{"compound": "BaVO₂H", "space_group": "#123", "method": "r2SCAN", "unit cell dimension a [Å]": 3.994, "unit-cell parameter c [Å]": 3.907, "crystallographic density D_x [g cm⁻³]": 5.896, "average nearest-neighbour interatomic distance [Å]": 2.139}
{"compound": "AuPbTeF", "space_group": "#129", "method": "SevenNet-l3i5 (machine-learned potential)", "remark": "without LO-TO splitting", "top zone-centre optical mode [cm-1]": 181}
{"compound": "MnAg₅Al", "space_group": "#123", "method": "AM05", "magnetic moment [μB per atom]": 0.00}
{"compound": "SrCu2GeSb2", "space_group": "P-3m1", "method": "r2SCAN", "volume [A^3/atom]": 22.7}
{"compound": "Pd₂NiSn₄", "space_group": "#166", "method": "r2SCAN", "unit cell dimension a [Å]": 4.210, "unit-cell parameter c [Å]": 27.67, "crystallographic density D_x [g cm⁻³]": 8.755, "average nearest-neighbour interatomic distance [Å]": 2.641}
{"compound": "TaTiMn₄B₂", "space_group": "#38", "system": "under uniaxial strain of +2.4% in the [100] direction", "method": "SOGGA", "computed band gap [eV]": 0.00}
{"compound": "Y₂SeO₆", "space_group": "#121", "method": "evGW@r2SCAN", "computed band gap [eV]": 7.35}
{"compound": "NpAl₃", "space_group": "#221", "system": "under uniaxial strain of +3% in the [110] direction", "method": "HSE06", "remark": "not the ground state", "volume [A^3/atom]": 20.0}
{"compound": "Sn₃S₂Se₂Te₂", "space_group": "#156", "method": "r2SCAN", "near-Fermi-level density of states (DOS, window half-width ≈ 0.2 eV) [states/eV per atom]": 0.210}
{"compound": "butter of arsenic", "space_group": "#148", "system": "under 2 GPa", "method": "rev-vdW-DF2", "volume [A^3/atom]": 24.4}
{"compound": "Au₄CoGa", "space_group": "#65", "method": "r2SCAN+rVV10", "volume [A^3/atom]": 15.9}
{"compound": "BiO2", "space_group": "C2/c", "system": "+1.5% biaxial strain in the (100) plane", "method": "optB88-vdW", "computed band gap [eV]": 1.07, "observed": "unstrained BiO2 (monoclinic, C2/c): optical gap 2.0 eV (powder, UV-Vis diffuse reflectance)"}
{"compound": "HfZr₂Li₃", "space_group": "#139", "method": "PET-OMAD-S (machine-learned potential)", "volume [A^3/atom]": 17.9}
{"compound": "Pt6Te5S", "space_group": "R32", "method": "LDA", "near-Fermi-level density of states (DOS, window half-width ≈ 0.4 eV) [states/eV per atom]": 0.540}
{"compound": "Rh3Co4Ag", "space_group": "Pmm2", "method": "PBEsol", "formation energy per atom [eV per atom]": 0.18}
{"compound": "Cd₂Sn₅S₇", "space_group": "#160", "system": "at the lattice parameters of Cd₂Zn₅S₇", "method": "PBEsol", "near-Fermi-level density of states (DOS, window half-width ≈ 0.4 eV) [states/eV per atom]": 0.313}